DFT results

At the DFT-r2SCAN level, a N–Ge defect pair (N_O–Ge_Ga) in monoclinic Ga2O3 (remark: the host may rearrange around Ge_Ga–N_O(+3)) shows an E_bind for Ge_Ga¹⁺ + N_O²⁺ -> (Ge_Ga-N_O)³⁺ (> 0 is attractive) of -0.89 eV.

According to PBE0, Ag on Zn's site next to a vacancy of Zn in wurtzite ZnO [P63mc] has an E_bind for Ag_Zn⁰ + V_Zn¹⁺ -> (Ag_Zn-V_Zn)¹⁺ (> 0 is attractive) of 0.49 eV, an E_bind for Ag_Zn⁰ + V_Zn⁰ -> (Ag_Zn-V_Zn)⁰ (> 0 is attractive) of 0.62 eV, an E_bind for Ag_Zn⁰ + V_Zn¹⁻ -> (Ag_Zn-V_Zn)¹⁻ (> 0 is attractive) of 0.65 eV, an E_bind for Ag_Zn⁰ + V_Zn²⁻ -> (Ag_Zn-V_Zn)²⁻ (> 0 is attractive) of 0.56 eV and an E_bind for Ag_Zn¹⁻ + V_Zn²⁻ -> (Ag_Zn-V_Zn)³⁻ (> 0 is attractive) of -0.67 eV.

At the DFT-HSE06 level, a F–B defect pair (F_i–B_Si) in low quartz (SiO2) (remark: B_Si–F_i(0) can rearrange into a lower defect; B_Si–F_i can rearrange into a lower defect; F_i can rearrange into a lower defect) shows an E_bind for neutral defects (> 0 is attractive) of 2.62 eV.

At the DFT-r2SCAN level, a Sc–Cl defect pair (Sc_Si–Cl_C) in 4H-SiC [P63mc, no. 186] shows an E_bind for Cl_C³⁺ + Sc_Si¹⁻ -> (Cl_C-Sc_Si)²⁺ (> 0 is attractive) of 2.25 eV, an E_bind for Cl_C²⁺ + Sc_Si¹⁻ -> (Cl_C-Sc_Si)¹⁺ (> 0 is attractive) of 1.83 eV, an E_bind for Cl_C¹⁺ + Sc_Si¹⁻ -> (Cl_C-Sc_Si)⁰ (> 0 is attractive) of 1.36 eV, an E_bind for Cl_C⁰ + Sc_Si¹⁻ -> (Cl_C-Sc_Si)¹⁻ (> 0 is attractive) of 0.93 eV and an E_bind for Cl_C¹⁻ + Sc_Si¹⁻ -> (Cl_C-Sc_Si)²⁻ (> 0 is attractive) of 0.71 eV.

According to PBE0, a fluorine–calcium divacancy (V_F–V_Ca) in cubic CaF2 (remark: the host may rearrange around v_Ca–v_F(+1); the host may rearrange around v_Ca(0)) has an E_bind for V_Ca⁰ + V_F¹⁺ -> (V_Ca-V_F)¹⁺ (> 0 is attractive) of 0.61 eV.

According to DFT-r2SCAN, Zn on Ga's site next to a vacancy of Ga in zinc-blende GaP [F-43m] (remark: the host may rearrange around Zn_Ga–v_Ga(-2); Zn_Ga–v_Ga can rearrange into a lower defect; v_Ga can rearrange into a lower defect) has an E_bind for Zn_Ga¹⁻ + V_Ga¹⁻ -> (Zn_Ga-V_Ga)²⁻ (> 0 is attractive) of -0.20 eV.

At the PBE0 level, a Si–Cl defect pair (Si_Zr–Cl_O) in baddeleyite (ZrO2) (remark: the host may rearrange around Cl_O–Si_Zr(+3)) shows an E_bind for Cl_O²⁺ + Si_Zr¹⁺ -> (Cl_O-Si_Zr)³⁺ (> 0 is attractive) of 1.38 eV.

At the DFT-HSE06 level, a H–As defect pair (H_i–As_Ga) in zinc blende GaAs [F-43m, no. 216] shows an E_bind for Fermi energy at the valence band edge (> 0 is attractive) of 0.09 eV, an E_bind for Fermi energy at mid-gap (> 0 is attractive) of 1.25 eV, an E_bind for Fermi energy at the conduction band edge (> 0 is attractive) of 1.03 eV and an E_bind for neutral defects (> 0 is attractive) of 1.66 eV.

According to DFT-HSE06, a Ti–Sr defect pair (Ti_Hf–Sr_Hf) in o-HfO2 [Pca21, no. 29] (remark: the host may rearrange around Sr_Hf–Ti_Hf(+2); the host may rearrange around Sr_Hf(+2)) has an E_bind for Sr_Hf²⁺ + Ti_Hf⁰ -> (Sr_Hf-Ti_Hf)²⁺ (> 0 is attractive) of 0.62 eV.

According to DFT-HSE06, B on Si's site next to F on O's site in Si2N2O [Cmc21] (remark: the host may rearrange around F_O(0)) has an E_bind for neutral defects (> 0 is attractive) of 6.22 eV.

According to DFT-r2SCAN, an In–C defect pair (In_Si–C_Si) in c-Si has an E_bind for C_Si⁰ + In_Si¹⁻ -> (C_Si-In_Si)¹⁻ (> 0 is attractive) of 0.70 eV.

According to DFT-r2SCAN, a Si–C defect pair (Si_Al–C_O) in sapphire (Al2O3) (remark: the host may rearrange around C_O–Si_Al(+7); C_O–Si_Al(+7) may not be converged; C_O(+6) may not be converged) has an E_bind for C_O⁶⁺ + Si_Al¹⁺ -> (C_O-Si_Al)⁷⁺ (> 0 is attractive) of -2.01 eV.